According to ωB97M-V//ωB97X-D3(BJ), the gas-phase dissociation SnCl4(NHMe2)⁺ (in loosely held pieces) → SnCl3(NHMe2)⁺ + Cl (remark: not checked against measurements) has a fragmentation energy at 0 K of 1.44 eV.

At the ωB97M-V//ωB97X-D3(BJ) level, the gas-phase dissociation TiCl3(OEt)⁺ → TiCl2(OEt) + Cl⁺ (remark: not checked against measurements; the ion is at best metastable) shows a fragmentation energy at 0 K of 6.43 eV.